First-principles data

crystal & space group & system & method & result \\
\hline
Fe1 Nb1 O3 & Cmcm & - & PBE+U & calculated lowest unoccupied minus highest occupied band energy on the Brillouin-zone sampling grid (can exceed the band gap, 0 if smaller than 0.1 eV) 0.00 eV \\
YLuO3 & P3m1 & +3% biaxial strain in the (0001) plane & CHGNet 0.3.0 (machine-learned potential) & atomic volume 13.5 Å³ per atom \\